We ran BLYP on cubic BaTiO3 in Pm-3m and found that its bulk modulus is 148 GPa. Experimentally, it has a bulk modulus of 200 GPa (cubic perovskite).
We ran SCAN on Ti2SiGe in Pmma (+1% biaxial strain in the (010) plane) and found that its density of states within about 0.2 eV of the Fermi level is 0.418 states/eV per atom, its energy relative to the unstrained cell is 2.245 meV/atom and its mean in-plane stress, positive in tension is 1.893 GPa.
We ran LDA on B2NAs in P-6m2 and found that its volume is 12.8 Å³ per atom.
We ran GFN1-xTB (tight binding) on trigonal SnSi4C5 in No. 156 (+1.5% biaxial strain in the (0001) plane, other dimensions held) and found that its hole mass (harmonic mean over directions) is 1.182 m_e, its energy relative to the unstrained cell is 8.252 meV/atom and its mean in-plane stress, positive in tension is 7.310 GPa.
We ran PBE+D3(BJ) on orthorhombic Mo3WSe8 in No. 25 and found that its calculated band gap is 0.75 eV.
When cubic TaPd5 in No. 216 (on the lattice of HfPd5) is calculated with PBE, the mean distance to the nearest neighbour is 2.746 Å and the mean distance from the Ta site to its 16 nearest neighbours is 3.080 Å.
When SSnO4 in Cmmm is calculated with PBE, the density of states within about 0.2 eV of the Fermi level is 0.133 states/eV per atom.
We ran LAK on monoclinic HfTi3O8 in No. 8 (-1.5% biaxial strain in the (100) plane) (remark: doubtful) and found that its electron effective mass is 2.34 electron masses.